First-principles data

formula & space group & system & theory & remark & result & observed \\
\hline
MgHgTe₂ & P3m1 & - & HSE & - & calculated largest gap near EF 0.975 eV; calculated energy gap between occupied and unoccupied states 0.975 eV & - \\
ScZnCrO₄ & Imma & - & LDA+U & - & largest atomic spin magnetic moment 2.862 Bohr magnetons & - \\
Ac₂Cu₂O₅ & C2/m & - & HSE & doubtful: it includes the strain energy of another functional's geometry & heat of formation -2.1 eV/atom & - \\
Fe₉Pt₂Ni & P4/mmm & neutral antisite Fe on the Ni sublattice (Fe_Ni), simulation box of 48 atoms & GGA-PBEsol & - & average outward breathing displacement of the defect's nearest neighbours 0.003 Å; greatest distance moved by any host atom 0.026 Å & - \\
Mg₁₃Ag₂ & P-1 & In substitutional on Ag (In_Ag), 1 of 6 replaced & GGA-PBEsol & - & DOS near EF (about ±0.4 eV) 0.370 states/eV per atom & - \\
HfNbSn & I4/mmm & (100) surface plane, t_film = 6.0 Å & r²SCAN & - & DOS near EF (about ±0.2 eV) 1.174 states/eV per atom & - \\
Hg₂SiGeO₆ & R-3 & - & TM & - & harmonic average of the effective mass of holes over crystal directions 2.133 mₑ; HgGeO₃–HgSiO₃ mixing energy (R-3c endmembers as reference) -1.129 meV per atom & - \\
Cu₂SiS₃ & Cmc2₁ & - & rev-vdW-DF2 & - & calculated largest gap near EF 1.332 eV; calculated energy gap between occupied and unoccupied states 1.332 eV & Cu2SiS3 (phase not stated): band gap 2.56 eV \\
Zr₂VGe₆ & C222 & - & r²SCAN & - & calculated energy band gap 0.0 eV & - \\
Sr₂Ca₂SO₃ & Imm2 & - & HSE & - & calculated energy band gap 4.1 eV & - \\
CaMg2Zn9 & C2/m & (100) surface, 12.7 Å film & r²SCAN & - & average nearest-neighbor distance 2.651 Å; film thickness measured between the outermost atomic centers 11.52 Å; minimum distance between any two atoms 2.463 Å & - \\
Cu₂GeTe₃ & Imm2 & - & r2SCAN+D3(BJ)-ATM+SOC & - & DOS near EF (about ±0.4 eV) 0.190 states/eV per atom & - \\